{"formula": "bare copper(111)", "case": "1,3-diisopropylimidazol-2-ylidene adsorbed, 1.48 nm² supercell", "xc": "transition-state theory on rev-vdW-DF2//r²SCAN+rVV10", "remark": "this method missed its lab check on desorption", "Arrhenius activation energy of molecular desorption (250 °C) [eV]": 1.88, "log10 of the rate constant of molecular desorption in s⁻¹ (150 °C)": -4.5, "log10 of the rate constant of molecular desorption in s⁻¹ (250 °C)": -0.2, "log10 of the rate constant of molecular desorption in s⁻¹ (350 °C)": 2.7, "log10 of the rate constant of molecular desorption in s⁻¹ (450 °C)": 4.7}
{"formula": "the gas-phase dissociative ionization e⁻ + GeMe3(CH2Ph) → GeMe2(CH2Ph) + CH3⁺ + 2 e⁻", "xc": "PBE0-D3(BJ)//ωB97X-D3(BJ)", "remark": "not checked against measurements", "thermochemical threshold energy at 0 K [eV]": 13.30}
{"formula": "w-Al0.75Sc0.25N with 6.25% Zr and 2.08% compensating vacancies on the cation sublattice", "case": "(0001) film, -2% biaxial strain, one Al32Sc12Zr3N48 SQS", "xc": "GGA-PBEsol", "remark": "not checked against measurements", "static permittivity perpendicular to c (at fixed strain)": 10.05, "static permittivity along c (at fixed strain)": 14.80}
{"formula": "monoclinic InGaZnO4", "sg": "No. 10", "case": "Li_Zn–F_O pair, Ga and Zn ordered in rows, charge +1, spin 1/2, on the O site with 3 In and 1 Zn at a mean 2.12 Å, about Cs symmetry, nucleus: O with 2 Ga at 1.97 Å and 1 Li at 2.13 Å, with the most spin", "xc": "r²SCAN on HSE06 geometries", "remark": "in a test radical the isotropic part was over 25% off the all-electron value", "isotropic ¹⁷O hyperfine coupling a [MHz]": -75.9, "axial ¹⁷O hyperfine coupling b (A∥ = a + 2b) [MHz]": -93.9}
{"formula": "N2H4 on Mo(110) precovered with 1.1 ethylbenzene molecules per nm²", "case": "1.75 nm² cell, PhEt: ethylbenzene", "xc": "optB88-vdW//rev-vdW-DF2", "remark": "the same calculation in rev-vdW-DF2 missed its lab check on clean surfaces; the clean surface's cell may differ in width", "change in adsorption energy from the clean surface (positive if weaker) [eV]": 0.18}
{"formula": "free-standing wz-GaN(10-10) (bulk space group P6_3mc, thickness of 4 cation layers)", "case": "without adsorbed species", "xc": "one-shot HSE06 on r²SCAN+rVV10 orbitals and geometries", "remark": "this method missed its lab check; the k-mesh can miss a band edge", "ionisation energy (from the bulk band edge, mean of both faces) [eV]": 6.64}
{"formula": "aqueous cleavage of the Si-O bond of Si(SiH3)3-OH (a cluster model of silicon) by F⁻", "case": "plus 3 explicit H2O, etchant conc. 1 M, proceeding associatively", "xc": "ωB97M-V/SMD//B3LYP-D4", "remark": "this method missed its lab check", "Gibbs energy barrier at 25 °C (largest rise from the reactants or any minimum reached first) [kJ/mol]": 79.6, "log10 of the Eyring rate per bond in s⁻¹ (25 °C, 1 mol/L of etchant)": -1.1, "log10 of the second-order Eyring rate constant per bond in L mol⁻¹ s⁻¹ (25 °C, dilute limit)": -1.1}
{"formula": "otherwise H-covered Si(001)-2×1 with unrebonded SB steps", "case": "reaction Si3H8(g) → Si2H5* + SiH3* (dissociative adsorption) at two neighbouring atoms of a step's edge (bare Si and bare Si), 4.73 nm² cell", "xc": "rev-vdW-DF2//r²SCAN+rVV10", "remark": "not checked against measurements", "adsorption energy before reaction (negative if bound) [eV]": -0.49, "reaction energy (from the separated reactants to the product) [eV]": -2.50}
{"formula": "Co_1 on clean MgO(100)", "xc": "transition-state theory on PBEsol", "remark": "the same calculation in r2SCAN+rVV10 missed its lab check on barriers; the prefactor is assumed, and may be tenfold off", "rate per path of hopping in the easiest direction (25 °C) [s⁻¹]": 3700, "rate per path of hopping in the easiest direction (100 °C) [s⁻¹]": 330000, "rate per path of hopping in the easiest direction (250 °C) [s⁻¹]": 6e+07, "rate per path of hopping in the easiest direction (400 °C) [s⁻¹]": 1.1e+09}
{"formula": "a-In-Ga-O (cation ratio In:Ga = 1:1)", "case": "In atom (bonded to 5 O; 3.15 Å from the defect) at an O vacancy holding two H (charge 0; as two H on metals; the missing O was bonded to 2 In and 1 Ga; nearest metals Ga at 1.9 Å, In at 2.1 Å, In at 2.2 Å, Ga at 3.6 Å and In at 3.7 Å)", "xc": "r²SCAN", "remark": "not checked against measurements; a learned potential made the glass; with the core hole its sign may differ", "initial-state In 1s binding-energy shift (relative to its element's mean in the defect-free film) [eV]": 0.12, "initial-state In 1s binding-energy shift (relative to the same atom without the defect) [eV]": 0.03}
{"formula": "monoclinic HfO2", "sg": "No. 14", "case": "Mo_Hf, charge -2, spin 1, about C1 symmetry, nucleus: O with 3 Hf at 2.08 to 2.23 Å and 1 Mo at 2.29 Å, 2.29 Å from the atom with the most spin", "xc": "HSE", "remark": "this charge is never the stable one", "principal ¹⁷O hyperfine value (smallest in size) [MHz]": -2.65, "principal ¹⁷O hyperfine value (middle in size) [MHz]": -4.16, "principal ¹⁷O hyperfine value (largest in size) [MHz]": -9.79, "core-polarization part of the isotropic ¹⁷O hyperfine coupling [MHz]": 1.07}
{"formula": "HMe-amd adsorbed on Ni/Si-terminated NiSi(111)", "case": "HMe-amd: N,N'-dimethylacetamidine", "xc": "detailed balance with unit sticking on optB88-vdW//rev-vdW-DF2", "remark": "the same calculation in rev-vdW-DF2 missed its lab check on binding energies", "log10 of the desorption rate constant in s⁻¹ (200 °C)": -5.7, "log10 of the desorption rate constant in s⁻¹ (300 °C)": -1.2, "log10 of the desorption rate constant in s⁻¹ (400 °C)": 1.8}
{"formula": "the gas-phase dissociation SiF3Br → SiF3 + Br", "xc": "ωB97M-V//ωB97X-D3(BJ)", "remark": "not checked against measurements", "bond dissociation energy at 0 K [eV]": 4.25}
{"formula": "gas-phase dissociative electron attachment e⁻ + Si(iPr)Cl2 → SiCl2 + iPr⁻", "xc": "CCSD(T)//ωB97X-D3(BJ)", "remark": "not checked against measurements", "thermochemical threshold energy at 0 K [eV]": 1.99}
{"formula": "gaseous TaMe⁻", "case": "quartet, anion of: methyltantalum", "xc": "ωB97X-D3(BJ)", "zero-point energy [eV]": 0.874, "lowest harmonic wavenumber [cm-1]": 351, "highest harmonic wavenumber [cm-1]": 3024}
{"formula": "the reaction Ru(CH3)Cp(CO)2* + O* → Ru(CH3)(CO)2* + cyclo[CH(O)CHCHCHCH]* on Ru(0001)", "xc": "r²SCAN+rVV10//rev-vdW-DF2", "remark": "this method puts whole depositions too far uphill", "reaction energy (each species adsorbed separately) [eV]": 0.55}